Simulation summary

At the HSE12s level, a Sr_Nb center (site 1 of 3) in hexagonal NbSe2 (niobium diselenide) [P-6m2] (1 in 12) shows an electronic density of states near the Fermi level (within about 0.4 eV) of 0.564 states/eV per atom.
According to HSE06, a (010)-oriented surface of orthorhombic AuCaSr2 [Pnma] (10.3 Å film) has an electronic density of states near the Fermi level (within about 0.2 eV) of 0.750 states/eV per atom.
At the r2SCAN level, a (010)-oriented surface of orthorhombic Mn2La3N5 [Immm] (7.5 Å film) (remark: not the ground state) shows an electronic density of states near the Fermi level (within about 0.2 eV) of 0.179 states/eV per atom, a DOS spin polarization near EF of 34.72 % and a largest atomic spin magnetic moment of 2.937 μ_B.
At the rVV10 level, monoclinic PtSn2S6 [C2/m] shows a frequency of the lowest Γ-point optical mode (negative values denote imaginary frequencies) of 63.35 cm⁻¹.